DFT results

Calculations on orthorhombic In4GaP3As2 in Imm2, #44 with evGW@r2SCAN yield a calculated band gap of 1.05 eV. With MACE-MPA-0 (machine-learned potential), we obtain for cubic MnNi7 in Fm-3m, #225 (biaxially strained by -0.75% in the (001) plane) (remark: without LO-TO splitting) a highest zone-center phonon of 289 cm-1. With BLYP, we obtain for cubic Mg2HgGe in Fm-3m, #225 a shear modulus (Hill average) of 21.84 GPa, a Young's modulus (Hill average) of 56.75 GPa, an elastic constant C11 of 92.58 GPa, an elastic constant C12 of 24.28 GPa, an elastic constant C44 of 16.07 GPa and a Poisson's ratio (Hill average) of 0.299. Calculations on Na2Ga2O2SSe in Pm (+2% biaxial strain in the (001) plane) with HSE yield a calculated smallest direct gap of 3.579 eV. Calculations on rhombohedral CsRbS in R-3m, #166 with PBEsol+D3(BJ) yield an electron effective mass of 0.34 m_e. Calculations on monoclinic Sr2Sc2O5 in C2/m, #12 (pressurized to 2.5 GPa) with HSE yield a calculated smallest direct gap of 5.109 eV. With HSE, we obtain for A15 V3Si in Pm-3n (remark: without LO-TO splitting) a highest zone-center phonon of 348 cm-1. With AM05, we obtain for monoclinic Cs5HBr4 in C2/m, #12 (remark: doubtful: it includes the strain energy of another functional's geometry) a formation energy of -1.47 eV/atom. Calculations on monoclinic La2AgAuIn2Ga4 in C2, #5 with r²SCAN yield a lattice constant a of 6.235 Å, a lattice constant b of 11.35 Å, a lattice constant c of 6.272 Å, a density of 8.168 g/cm³, a mean distance to the nearest neighbour of 2.726 Å and a β of the conventional cell of 90.99 °. With r2SCAN+SOC, we obtain for cubic PtAlGe in F-43m, #216 (remark: doubtful) a density of states within about 0.4 eV of the Fermi level of 0.288 states/eV per atom. With rVV10, we obtain for monoclinic ordered GaBr0.75Cl0.25 in Cm, #8 a volume of 29.2 Å³/atom. With r²SCAN, we obtain for orthorhombic RbBa2TaO5 in Immm, #71 (biaxially strained by +0.8% in the (010) plane) a calculated band gap of 3.68 eV.